{"formula": "AlBO3", "sg": "C2/c", "xc": "r²SCAN", "density [g/cm³]": 2.68, "energy above competing phases [meV/atom]": 87, "cohesive energy [eV/atom]": 6.51}
{"formula": "Be25 Mg1 Te26", "sg": "P3, trigonal", "xc": "r²SCAN", "density [g/cm³]": 4.95, "energy above competing phases [meV/atom]": 16, "cohesive energy [eV/atom]": 3.47}
{"formula": "Ag2 K1 Sb2 Sr1", "sg": "P-3m1, trigonal", "xc": "r²SCAN", "density [g/cm³]": 5.26, "energy above competing phases [meV/atom]": 36, "cohesive energy [eV/atom]": 2.84, "states at Fermi level [per eV per atom]": 0.24}
{"formula": "Bi1 Cs1 Sn1", "sg": "P63mc, hexagonal", "xc": "r²SCAN", "density [g/cm³]": 5.79, "energy above competing phases [meV/atom]": 7, "cohesive energy [eV/atom]": 2.45}
{"formula": "PdSnSe", "sg": "Pca21", "xc": "r²SCAN", "density [g/cm³]": 7.97, "energy above competing phases [meV/atom]": -44, "cohesive energy [eV/atom]": 3.82, "states at Fermi level [per eV per atom]": 0.05}
{"formula": "Be11 S13 Zn3", "sg": "P1, triclinic", "xc": "r²SCAN", "density [g/cm³]": 2.83, "energy above competing phases [meV/atom]": 49, "cohesive energy [eV/atom]": 4.23}
{"formula": "Br3 Cd1 I1 Te1 Zn2", "sg": "C2221, orthorhombic", "xc": "r²SCAN", "density [g/cm³]": 4.54, "energy above competing phases [meV/atom]": 38, "cohesive energy [eV/atom]": 2.27}
{"formula": "C2 Mo3", "sg": "Pnnm, orthorhombic", "xc": "r²SCAN", "density [g/cm³]": 8.95, "energy above competing phases [meV/atom]": 80, "cohesive energy [eV/atom]": 6.49, "states at Fermi level [per eV per atom]": 0.48}